DFT results

ClF3 adsorbed on α-cristobalite SiO2(101) with 2.4 OSiMe3 and 2.4 OH per nm², coverage 0.61 per nm², reacted: split into CH3Cl (with CH3 from the surface, unbound), CH3F (with CH3 from the surface, unbound) and 2 × F (on Si), 3 Cl-F bonds opened / HSE06-D3//r2SCAN+rVV10 (remark: not checked against measurements; one of several forms of this termination; other products may be lower) / reactive adsorption energy from the gas (negative if exothermic) -9.32 eV